HSE06+D3(BJ) predicts that a neutral vacancy on the Se sublattice (site 2 of 6) in Hf₄PtSe₆Te₄ [P3m1, trigonal] (supercell size: 45 atoms, reference: pure elements) (remark: doubtful: it includes the strain energy of another functional's geometry) has a defect formation enthalpy ΔH_f of 4.5 eV.

r2SCAN+D3(BJ) predicts that a neutral vacancy on the Zn sublattice in CdZnGeO₄ [Cmcm, orthorhombic] (supercell size: 28 atoms, reference: pure elements) has a defect formation enthalpy ΔH_f of 6.6 eV.

HSE06 hybrid DFT gives the (100) surface of Sr2Ga3 [Fdd2] (13.0 Å film) a work function Φ of 2.5 eV.

MS1 predicts that the (001) surface of SrMgAu [Pnma] (8.9 Å film) (remark: doubtful: it includes the strain energy of another functional's geometry) has a specific surface energy of 0.7 J m-2.

HSE06 hybrid DFT gives the (100) surface of HfNbSn [I4/mmm, tetragonal] (slab thickness = 8.0 Å) a work function Φ of 4.4 eV.

MACE-MPA-0+D3(BJ) (machine-learned potential) predicts that a neutral Li interstitial in Mo4S5SeTe2 [Pm] (24-atom cell, from the pure elements) has a defect formation enthalpy ΔH_f of -1.5 eV.

HSE03 gives the (110) surface of BaPt₂Sb₂ [C2/m, monoclinic] (slab thickness = 19.1 Å) (remark: doubtful: it includes the strain energy of another functional's geometry) a specific surface energy of 0.6 J m-2.

In experiments on bulk CuBiS2 (Pnma), the band gap is 1.65 eV. HSE06 hybrid DFT gives the (112̄0) surface of CuBiS₂ [R3̄m, rhombohedral] (slab thickness = 10.4 Å) a computed energy gap of 1.4 eV.

MACE-MPA-0 (machine-learned potential) predicts that CdZn4O5 [I-4] has a Hill-averaged shear modulus G_H of 34.52 GPa, a modulus of elasticity (Hill average) of 94.35 GPa, a c11 of 154.1 GPa, a c12 of 92.53 GPa, a c13 of 106.8 GPa and a c33 of 141.6 GPa.

MACE-MPA-0 (machine-learned potential) gives a neutral O interstitial in Ru₃CuAl₄ [P4/mmm, tetragonal] (supercell size: 32 atoms, reference: pure elements) a defect formation enthalpy ΔH_f of -0.8 eV.

DFT-LDA gives the (010) surface of In₄AlP₂As₃ [Cm, monoclinic] (slab thickness = 8.4 Å) an electron affinity of 4.1 eV.

Experimentally, CdGeP2 (I-42d) has a band gap of 1.8 eV (0 K). DD-r2SCANH gives chalcopyrite CdGeP₂ [I4̄2d, tetragonal] a computed width of the largest electronic gap close to E_F of 1.608 eV and a computed HOMO-LUMO gap of 1.608 eV.

GGA-PBEsol predicts that a Mg dopant on a Mn site in AgMnSe₂ [R3m, rhombohedral] (substituted fraction x = 1/7) (remark: not the ground state) has a lattice parameter a of 3.722 Å, a c of 20.74 Å, an average bond length at the dopant site (6 nearest neighbors) of 2.686 Å and a change in cell volume per atom of 1.410 %.

GGA-PBEsol gives a Mg dopant on a vanadium site in palmierite-type Sr₃V₂O₈ (substituted fraction x = 1/4) (remark: doubtful: the cell's symmetry or starting geometry may have kept it from a lower structure) a computed HOMO-LUMO gap of 0.000 eV.

HISS gives Mo3Ru5 [P-6m2] a density of states within about 0.2 eV of the Fermi energy of 0.679 states/eV per atom.

r2SCAN+D4 predicts that the (112̄0) surface of BeHgS₂ [R3m, rhombohedral] (slab thickness = 5.6 Å) has a computed direct gap E_g,dir of 2.192 eV.

PET-OMat-S (machine-learned potential) predicts that PbGe₂Se₃ [Cmcm, orthorhombic] has a highest Γ-point phonon frequency of the simulation cell of 163.2 cm^-1.

r2SCAN meta-GGA predicts that the (112̄0) surface of La₄Te₃S [R3̄m, rhombohedral] (slab thickness = 10.9 Å) has an average nearest-neighbour interatomic distance of 3.058 Å, a film thickness measured between the outermost atomic centers of 9.455 Å and a minimum atomic pair distance r_min of 2.817 Å.

SOGGA gives the (11-20) surface of Sn2Si7C [R3m] (7.7 Å film) a work function Φ of 4.5 eV.

vdW-DF3-opt1 predicts that the (112̄0) surface of hexagonal PdTe (slab thickness = 8.3 Å) has a work function Φ of 5.0 eV.

GGA-PBEsol predicts that BeZnGe₂As₄ [I4̄, tetragonal] has a direction-averaged hole mass m_h (harmonic mean) of 0.123 m_0, a Hill-averaged shear modulus G_H of 45.98 GPa, a modulus of elasticity (Hill average) of 113.7 GPa, a c11 of 114.3 GPa, a c12 of 50.90 GPa and a c13 of 49.97 GPa.

r2SCAN+SOC gives neutral interstitial Se in Y₈PSe₄S₃ [R3̄m, rhombohedral] (supercell size: 32 atoms, reference: pure elements) (remark: doubtful: it includes the strain energy of another functional's geometry) a defect formation enthalpy ΔH_f of 2.6 eV.

r2SCAN meta-GGA gives the (110) surface of Co₂Si [Pnma, orthorhombic] (slab thickness = 5.8 Å) a work function Φ of 4.8 eV.

DFT-LDA gives the (100) surface of HfTa₂Ge₂ [P4/mbm, tetragonal] (slab thickness = 6.9 Å) a work function Φ of 4.7 eV.

r2SCAN meta-GGA predicts that a P dopant on a Si site (site 7 of 7) in GeSi₁₃ [Cm, monoclinic] (substituted fraction x = 1/65) has a computed width of the largest electronic gap close to E_F of 0.675 eV and a computed HOMO-LUMO gap of 0.000 eV.

r2SCAN meta-GGA predicts that Pt5PdCo5Ni [Cm] has a spin polarization near the Fermi level of -58.79 % and a maximum local spin moment of 2.236 μB.

rVV10 predicts that a neutral H interstitial in WMoS₄ [P6̄m2, hexagonal] (supercell size: 24 atoms, reference: pure elements) has a defect formation enthalpy ΔH_f of 1.6 eV.

sX-LDA gives Cu2CdGeSSe3 [Cm] a computed energy gap of 1.2 eV.

r2SCAN meta-GGA gives a thin film exposing the (010) face of Sc₆Au₅Ag (parent-cubic {110} orientation, with a thickness of about 7 Å) a density of states within about 0.2 eV of the Fermi energy of 0.975 states/eV per atom.

HSE06 hybrid DFT predicts that a neutral Al interstitial in Ga2Al5As7 [Imm2] (28-atom cell) has a computed HOMO-LUMO gap of 0.000 eV.

r2SCAN meta-GGA predicts that Hf₃Zr₁₃W₂P₁₈ [C2, monoclinic] (pair in the far arrangement) has a lattice parameter a of 12.31 Å, a lattice constant b of 11.16 Å, a c of 10.47 Å and a minimum W–W separation of 5.235 Å.

MACE-MPA-0 (machine-learned potential) predicts that TaNbCrRu [P4mm, tetragonal] has a lowest optical phonon frequency at Γ (imaginary shown as negative) of 111.7 cm^-1.